Calculated properties

Compound & Symmetry & Theory & Result \\
\hline
tetragonal RhIr2Mg3 & No. 123 & MACE-MPA-0 (machine-learned potential) & lowest optical-branch frequency at the BZ center (negative for an imaginary mode) 84.50 cm⁻¹ \\
hexagonal Hf2TiMnAl3 & No. 183 & WC & D(E) averaged from about 0.2 eV below to about 0.2 eV above EF 0.776 states/eV per atom; spin polarization near the Fermi level 28.48 %; max. atomic spin moment ms 2.384 μ_B \\